Computed values

PBEsol on HSE06 geometries gives the Hf_i defect in baddeleyite-type HfO2 (charge +1, spin 1/2, about C1 symmetry, nucleus: Hf with 7 O at 2.11 to 2.47 Å and 2 Hf at 2.56 to 2.72 Å, part of the defect and with the most spin) (remark: hardly checked against measurements for such a metal; the orbital term is left out, and may be large; the isotropic part lacks core polarization) an isotropic ¹⁷⁷Hf hyperfine coupling a of 142 MHz and an axial ¹⁷⁷Hf hyperfine coupling b (A∥ = a + 2b) of 14.9 MHz.